Calculated properties

compound  system  theory  remark  transition-state Si-O distance of the reacting pairs, shorter of the two [Å]  longer of the two Si-O distances involved in the reaction at the transition state [Å]  transition-state Hf-O distance of the reacting pairs, shorter of the two [Å]  longer of the two Hf-O distances involved in the reaction at the transition state [Å]
amorphous SiO$_2$ film surface with an areal OH density of 4.1/nm²  reaction O-[C3H9Si]* + HfCp(OMe)3 → O-Hf(C5H5)(OMe)2* + [C3H9Si]OMe (HfCp(OMe)3 = (cyclopentadienyl)trimethoxohafnium) at a full inhibitor layer of (dimethylamino)trimethylsilane (bound by SiMe3(NMe2) + H* → SiC3H9* + C2H7N; 2.8 per nm²), cell footprint 1.45 nm²  r2SCAN+rVV10  one patch of a glass that a learned potential made; the slab has a lower form  1.97  2.02  2.10  2.23